Simulation summary

We ran r2SCAN meta-GGA on B3 Co10 Mn1(111) surface (space group Fm-3m, #225) (remark: on the Co side of (111), with the saddle 0.25 eV below the gas) and found that its energy barrier for dissociating gaseous H2O on the surface (r²SCAN) is 0.00 eV.
We ran r2SCAN+rVV10, against HSE06's band edges on interstitial copper in ordered MgTe0.5Se0.5 (space group R3m, #160) and found that its donor ionization energy is 0.61 eV and its depth ΔE of the deepest defect level from the closer of Ec and Ev is 0.61 eV.
We ran r2SCAN+rVV10 on the (10-10) surface of HgMoN2 (space group P63/mmc) (remark: perhaps lowered by a distortion) and found that its surface formation energy is 1.98 J/m².
When Sn4 Ta5(110) surface (space group I4/m, #87) is calculated with r2SCAN meta-GGA, the surface formation energy is 0.54 J/m².